Computed values

Within transition-state theory on ωB97M-V//r2SCAN+rVV10, the reaction O-H* + SnCl4 → O-SnCl3* + HCl on dried amorphous SiO2 with 1.4 × 10¹⁴ free OH/cm² and strained, exposed surface Si (1.45 nm² cell, gas at 10 Pa) (remark: r2SCAN+rVV10 missed its lab check on sticking probabilities; one patch of a glass that a learned potential made; the slab has a lower form; with estimated vibrations) is found to have a log k (base 10, k in s⁻¹) for the surface reaction from the adsorbed state at 250 °C of 1.9.
SiH3(NiPr2) on unpassivated, bare Mo(110) (coverage 0.89 per nm², reacted: split into SiC6H16N (on Mo) and H (on Mo), 1 Si-H bond opened) was studied in vdW-DF2 (remark: the same calculation in r2SCAN+rVV10 missed its lab check; other products may be lower), where its energy of reactive adsorption from the gas phase, negative for exothermic adsorption equals -2.09 eV.
Within r2SCAN+rVV10, P42/nmc-phase HfO2 with 12.5% Si on the cation sublattice, dopants filling neighbouring cation planes one by one, the planes normal to the c axis of the polar phase (stress-free, Hf28Si4O64 cell) (remark: this method missed its lab check; the tetragonal cell is distorted, and is tetragonal only on average) is found to have an average clamped static dielectric constant of 27.5, a smallest principal static relative permittivity, strain-clamped of 17.3, an intermediate principal static dielectric constant at constant strain of 32.3 and a maximum principal value of the clamped static dielectric tensor (constant strain) of 32.8.
Within CCSD(T)//ωB97X-D3(BJ), F atom loss from gaseous MoF3Cl to form MoF2Cl (remark: not checked against measurements) is found to have a bond dissociation energy (BDE) at 0 K of 4.51 eV.
Within RPBE, Si2H6 adsorbed on the clean C54 TiSi2(001) surface (coverage 0.64 per nm², reacted: split into 2 × SiH3 (on Si and Ti), 1 Si-Si bond opened) (remark: not checked against measurements; the thin slab distorts; the surface is metastable, as it has a lower form; other products may be lower) is found to have an energy of reactive adsorption from the gas phase, negative for exothermic adsorption of -1.06 eV.
a rutile TiO2 supercell (8 formula units) with 1 Hf substituting for Ti ((110) film clamped to the lattice of MoO2, space group Cm, the ideal rutile cell's axes a ≤ b, single domain at 0 K and fixed strain) was studied in DFT (LDA) (remark: the same calculation in r2SCAN+rVV10 missed its lab check; for one orientation of the dopants; the cell is polar, so this may be a frozen ferroelectric's response; undoped rutile TiO2 comes out much too soft), where its average total (electronic + ionic) dielectric constant equals 58.7, its out-of-plane ε(0) equals 67.3, its static relative permittivity along the a axis equals 49.9, its static κ along the b axis equals 49.9 and its εc(0) equals 76.5.
Within r2SCAN+rVV10 on rev-vdW-DF2 geometries, single Sc atom on freestanding 1H-TaS2 monolayer with an S divacancy formed by removing the top and bottom S atoms of one column (remark: this method missed its lab check; noisy, as this method makes the sheet falsely magnetic) is found to have an E_sheet + E_free atom − E_sheet+atom at the most stable site of 6.06 eV, a saddle-point energy for permeation relative to the free atom of -3.20 eV, a lowest-energy-site energy with respect to an adatom on the pristine monolayer of 0.20 eV and an ETS for penetration vs. adatom on the pristine sheet of 3.07 eV.
A Zn atom (bonded to 4 O; 2.56 Å from the defect) at interstitial H (charge +1; as a hydroxyl; nearest metals Ga at 2.3 Å, Zn at 2.6 Å, Zn at 2.7 Å, Ga at 2.9 Å and In at 3.1 Å) in amorphous InGaZnO4 of low density (5.53 g/cm³) was studied in DFT (r2SCAN) (remark: not checked against measurements; a learned potential made the glass; without the cell's charged background, about 0.2 eV higher per unit of positive charge; with the core hole its sign may differ), where its initial-state Zn 1s core-level shift (CLS) from the mean Zn binding energy in the defect-free film equals -0.01 eV and its Zn 1s binding energy shift in the initial-state approximation, relative to the same atom without the defect equals 0.63 eV.
The basal 30° Shockley partial in ZnO (P6_3mc) (Burgers vector 1/3⟨1-100⟩, line along ⟨11-20⟩, glide plane (0001), core structure: glide set, unreconstructed, dipole array with cores 15 Å apart) was studied in dielectric-dependent r2SCAN hybrid on r2SCAN geometries (remark: the same calculation in HSE06 missed its lab check), where its HOMO position above bulk Ev, both cores considered, bulk bandgap 3.36 eV equals 1.06 eV and its E_LUMO − E_VBM(bulk), lowest over both cores (bulk Eg = 3.36 eV) equals 3.09 eV.
The band of the Hf-Cl stretch of Cl bonded to Hf (mixed with the skeletal bend at Hf bonded to seven O; 2 modes per cell) at the reacting site after the step O-HfCl3* + H2O → O-HfCl2(OH)* + HCl (earlier: HfCl4 binds at O-H and loses Cl as HCl) on (-111) facet of monoclinic HfO2 hydroxylated to 2.3 terminal and 2.3 bridging OH sites per nm² (1.3 nm² cell) was studied in r2SCAN+rVV10 (remark: not checked against measurements; the product may have lower forms; less sure, as it couples to atoms that were held), where its per-cell infrared absorption intensity for light polarized normal to the surface equals 35 km/mol.
the gas-phase reaction SiBr2I2 → SiBr2 + I2 was studied in transition-state theory on ωB97M-V//PBE0-D3(BJ) with Lindemann falloff (remark: this method missed its lab check on main-group rates; spin-contaminated), where its log10 of the rate constant in s⁻¹ at 300 °C in 100 Pa of N2 equals -15.2.
the Langmuir–Hinshelwood step H2O* + Cl* → HCl* + OH* on the Si-terminated (10-11) plane of hexagonal-phase MoSi2 was studied in r2SCAN+rVV10//rev-vdW-DF2 (remark: not checked against measurements), where its reaction energy with each species adsorbed separately equals 0.39 eV.